* Ga2InTe3 (C2/m), sheet, 2-layer-thick film: r2SCAN+D3(BJ) electron affinity 3.69 eV